{"compound": "monoclinic Mg2Pd2Ga3", "space_group": "C2/m", "method": "r2SCAN", "superconducting gap [meV]": 0.038, "London penetration depth [nm]": 42, "coherence length [nm]": 3500, "Sommerfeld coefficient with phonon enhancement [mJ/(K² mol of formula units)]": 5.9, "states of both spins at Fermi level [per eV per atom]": 0.26, "plasma energy [eV]": 5.6}
{"compound": "monoclinic YIn3S6", "space_group": "P2_1/m", "method": "r2SCAN+SOC", "undoped conductivity over relaxation time (best conducting, 900 K) [×10¹⁸ per Ω m s]": 0.00051, "undoped conductivity over relaxation time (second, 900 K) [×10¹⁸ per Ω m s]": 0.00049, "undoped conductivity over relaxation time (third, 900 K) [×10¹⁸ per Ω m s]": 0.00020}
{"compound": "monoclinic Ba2Ca(PO4)2", "space_group": "C2/m", "system": "electrons as charge carriers", "method": "r2SCAN+SOC", "Seebeck coefficient at 600 K (doping 1e+18 per cm³) [μV/K]": -538, "Seebeck coefficient at 600 K (doping 1e+19 per cm³) [μV/K]": -342, "Seebeck coefficient at 600 K (doping 1e+20 per cm³) [μV/K]": -159, "Seebeck coefficient at 600 K (doping 1e+21 per cm³) [μV/K]": -47}
{"compound": "monoclinic Mg3PdO2(BO3)2", "space_group": "C2/m", "method": "r2SCAN", "rms displacement along one axis at 0 K (Mg) [Å]": 0.049, "rms displacement along one axis at 0 K (Pd) [Å]": 0.028, "rms displacement along one axis at 0 K (B) [Å]": 0.050, "rms displacement along one axis at 0 K (O) [Å]": 0.052}
{"compound": "tetragonal Hg3BeS4", "space_group": "I-42m", "method": "r2SCAN", "largest longitudinal e [C/m²]": 0.64, "largest longitudinal d [pC/N]": 11.0, "largest shear d [pC/N]": 24.9, "size of hydrostatic d [pC/N]": 0.0, "largest longitudinal g [mV m/N]": 59.6, "largest thickness coupling k2 [%]": 2.2}
{"compound": "ScV3O9", "space_group": "C2/c", "system": "electrons", "method": "HSE06+SOC", "Seebeck coefficient at 600 K (doping 1e+18 per cm³) [μV/K]": -668, "Seebeck coefficient at 600 K (doping 1e+19 per cm³) [μV/K]": -470, "Seebeck coefficient at 600 K (doping 1e+20 per cm³) [μV/K]": -276, "Seebeck coefficient at 600 K (doping 1e+21 per cm³) [μV/K]": -110}
{"compound": "monoclinic Ca2HfRuO6", "space_group": "P2_1/c", "method": "HSE06", "electronic permittivity": 5.03, "refractive index": 2.24, "birefringence": 0.026, "reflectance below the gap": 0.147, "electronic polarisability [Å³ per formula unit]": 16.5}
{"compound": "tetragonal DyPt3B", "space_group": "P4mm", "system": "electrons as charge carriers", "method": "HSE06", "Seebeck coefficient at 300 K (doping 1e+18 per cm³) [μV/K]": 2, "Seebeck coefficient at 300 K (doping 1e+19 per cm³) [μV/K]": 2, "Seebeck coefficient at 300 K (doping 1e+20 per cm³) [μV/K]": 2, "Seebeck coefficient at 300 K (doping 1e+21 per cm³) [μV/K]": -1}
{"compound": "AlWO4", "space_group": "P21/c", "method": "r2SCAN+U", "remark": "without LO-TO splitting", "top optical phonon [cm-1]": 885}
{"compound": "YIn(BO3)2", "space_group": "R-3", "method": "r2SCAN", "highest phonon frequency [cm-1]": 1379, "highest longitudinal phonon frequency at gamma [cm-1]": 1379, "mean phonon frequency [cm-1]": 513, "Debye temperature of the mean phonon frequency [K]": 984, "widest phonon gap [cm-1]": 283, "zero point energy [meV/atom]": 95.4}
{"compound": "manaksite (KNaMnSi4O10)", "method": "HSE06", "electronic permittivity": 2.37, "refractive index": 1.54, "birefringence": 0.020, "reflectance below the gap": 0.045, "electronic polarisability [Å³ per formula unit]": 17.8, "expt.": "refractive index = 1.557 (manaksite, greatest principal value, white light)"}
{"compound": "AlB2-type BaGa2", "space_group": "P6/mmm", "method": "r2SCAN", "superconducting temperature at other mu star (0.10) [K]": 1.3, "superconducting temperature at other mu star (0.16) [K]": 0.41}
{"compound": "β-B6O", "system": "temp. 600 K", "method": "r2SCAN", "lattice thermal conductivity (a) [W/(m K)]": 74, "lattice thermal conductivity (b) [W/(m K)]": 53, "lattice thermal conductivity (c) [W/(m K)]": 55}
{"compound": "orthorhombic Al3Te3I", "space_group": "Pnma", "method": "r2SCAN+rVV10", "mean phonon frequency (Al) [cm-1]": 274, "mean phonon frequency (Te) [cm-1]": 102, "mean phonon frequency (I) [cm-1]": 72}
{"compound": "SmOF", "space_group": "R-3m", "method": "r2SCAN", "electron Frohlich coupling": 4.35, "electron polaron binding [meV]": 280, "hole Frohlich coupling": 6.45, "mean longitudinal polar phonon [meV]": 61}
{"compound": "cubic LaGaF6", "space_group": "Fm-3m", "system": "electrons as charge carriers", "method": "HSE06+SOC", "Seebeck coefficient at 600 K (doping 1e+18 per cm³) [μV/K]": -530, "Seebeck coefficient at 600 K (doping 1e+19 per cm³) [μV/K]": -334, "Seebeck coefficient at 600 K (doping 1e+20 per cm³) [μV/K]": -151}